{"compound": "Y2Al2SnSi", "space_group": "Amm2", "method": "r²SCAN", "DOS(EF) [per eV per atom]": 0.28}